First-principles data

Be/Ge co-substituted AlN in the layered hexagonal phase, kept flat, with cation-site fractions of 25% and 25%, respectively, stress-free, Al₂₄Be₁₂Ge₁₂N₄₈ SQS supercell, one configuration by GGA-PBEsol (remark: the same calculation in HSE06 missed its lab check) -> calculated bandgap (counting any defect levels) 0.96 eV